Computed values

## CaLa2As2 [P4/mbm]
DFT-PBEsol results
energy of formation: -1.3 eV/atom